Computed values

| crystal | symmetry | method | remark | maximum zone-center phonon frequency (no LO-TO splitting) [cm-1] |
|---|---|---|---|---|
| BaCdPt2O6 | Amm2 | r²SCAN | without LO-TO splitting | 694 |
| Ti2MnIr2CuGa2 | P-4m2 | MACE-MPA-0 (machine-learned potential) | without LO-TO splitting | 250 |